r2SCAN+rVV10 run on Cr₂Ga₂S₅ (P6₃/mmc, no. 194) finished: mean density of states in a window of roughly ±0.4 eV centred on EF = 0.347 states/eV per atom, spin polarization around the Fermi energy = 72.02 %, maximum spin magnetic moment on a single atom = 3.739 μ_B
DFT (r2SCAN) run on HfZr₃Co₄Pt₄In₄ (P4̄3m, no. 215), tetrahedral spin order finished: mean density of states in a window of roughly ±0.4 eV centred on EF = 0.276 states/eV per atom, maximum spin magnetic moment on a single atom = 1.790 μ_B
DFT-PBEsol run on HfTiNi2Cu2In2 (I-4) finished: mean density of states in a window of roughly ±0.4 eV centred on EF = 0.575 states/eV per atom, energy measured from that of the P4̄m2 ordering with an unlike-pair fraction of 100% = 126.4 meV atom⁻¹
SCAN run on InLiO (Pmmm, no. 47), 2.5 GPa finished: mean density of states in a window of roughly ±0.4 eV centred on EF = 0.148 states/eV per atom
DFT (r2SCAN) run on TaW3S5Te3 (P3m1), -1.5% biaxial strain in the (0001) plane finished: mean density of states in a window of roughly ±0.4 eV centred on EF = 0.214 states/eV per atom
DFT (r2SCAN) run on CaFe7O12 (Im-3), on the lattice of CaZn7O12 finished: mean density of states in a window of roughly ±0.4 eV centred on EF = 0.343 states/eV per atom, spin polarization around the Fermi energy = -28.28 %, maximum spin magnetic moment on a single atom = 3.963 μ_B
HSEsol run on alpha-Ti₃C₂Si finished: mean density of states in a window of roughly ±0.4 eV centred on EF = 0.244 states/eV per atom
r2SCAN+rVV10 run on Nb₃VCr₂Co₂ (Pmm2, no. 25) finished: mean density of states in a window of roughly ±0.4 eV centred on EF = 0.872 states/eV per atom, ΔE vs. I4mm order = -17.12 meV atom⁻¹
DFT-PBEsol run on AgMnTiSe4 (Imma) finished: mean density of states in a window of roughly ±0.4 eV centred on EF = 0.483 states/eV per atom, maximum spin magnetic moment on a single atom = 3.392 μ_B
HSE03 run on Sr2PtAuGa12 (I4/mmm) finished: mean density of states in a window of roughly ±0.4 eV centred on EF = 0.250 states/eV per atom
N12 run on HfZr₃P₄ (P3̄m1, no. 164) finished: mean density of states in a window of roughly ±0.4 eV centred on EF = 0.302 states/eV per atom
HSE06+D3(BJ) run on ZrNb₂WSe₈ (Pmm2, no. 25) (remark: doubtful: the cells may be in different spin or electronic states, so their differences needn't come from the stated change) finished: mean density of states in a window of roughly ±0.4 eV centred on EF = 0.410 states/eV per atom
DFT (LDA) run on InGaTi₅Sb₇ (R3m, no. 160) finished: mean density of states in a window of roughly ±0.4 eV centred on EF = 0.889 states/eV per atom, spin polarization around the Fermi energy = -1.75 %, maximum spin magnetic moment on a single atom = 0.741 μ_B
DFT-PBEsol run on Ba2Ru3O8 (C2/m), -1.2% biaxial strain in the (001) plane finished: mean density of states in a window of roughly ±0.4 eV centred on EF = 0.646 states/eV per atom, energy difference ΔE with respect to the unstrained lattice = 1.419 meV atom⁻¹, average in-plane normal stress (+ tensile, − compressive) = -1.187 GPa
DFT (r2SCAN) run on Zr2Ni2GeSb (I-42d) finished: mean density of states in a window of roughly ±0.4 eV centred on EF = 0.384 states/eV per atom
DFT-PBEsol run on In5AlN3As3 (P3m1), +4.5% shear strain between [0001] and [11-20] finished: mean density of states in a window of roughly ±0.4 eV centred on EF = 0.113 states/eV per atom, energy difference ΔE with respect to the unstrained lattice = 3.085 meV atom⁻¹, shear stress τ = 1.073 GPa
DFT (r2SCAN) run on Lu₆Se₅ (C2/m, no. 12), under biaxial strain of -0.8% in the (001) plane finished: mean density of states in a window of roughly ±0.4 eV centred on EF = 0.519 states/eV per atom, energy difference ΔE with respect to the unstrained lattice = 1.180 meV atom⁻¹, average in-plane normal stress (+ tensile, − compressive) = -0.924 GPa
DFT (r2SCAN) run on MgCu2GeTe4 (Pmm2) finished: mean density of states in a window of roughly ±0.4 eV centred on EF = 0.209 states/eV per atom, ΔE vs. I4̄2m order = 23.95 meV atom⁻¹
DFT-PBEsol run on Ti₁₀TaNb (C2/m, no. 12), under biaxial strain of +2.4% in the (001) plane finished: mean density of states in a window of roughly ±0.4 eV centred on EF = 1.589 states/eV per atom, energy difference ΔE with respect to the unstrained lattice = 2.745 meV atom⁻¹, average in-plane normal stress (+ tensile, − compressive) = 1.069 GPa
r2SCAN+D3(BJ) run on PtNb₂S₆ (P1̄, no. 2), chemically ordered, C2/m finished: mean density of states in a window of roughly ±0.4 eV centred on EF = 0.415 states/eV per atom
DFT (r2SCAN) run on WCu₂Al₈ (C2/m, no. 12), cell parameters taken from WMo₂Al₈ finished: mean density of states in a window of roughly ±0.4 eV centred on EF = 0.389 states/eV per atom
DFT-PBEsol run on Ca4RuO6 (R-3c), -0.8% uniaxial strain along [0001] finished: mean density of states in a window of roughly ±0.4 eV centred on EF = 0.284 states/eV per atom, spin polarization around the Fermi energy = -74.79 %, maximum spin magnetic moment on a single atom = 1.347 μ_B, energy difference ΔE with respect to the unstrained lattice = 0.546 meV atom⁻¹, stress along the uniaxial loading direction (positive for tension) = -1.719 GPa
r2SCAN+D3(BJ) run on Ti₄Te₅S₃ (Cm, no. 8) finished: mean density of states in a window of roughly ±0.4 eV centred on EF = 0.385 states/eV per atom
SCAN+rVV10 run on Sn5Te6 (R-3m) finished: mean density of states in a window of roughly ±0.4 eV centred on EF = 0.433 states/eV per atom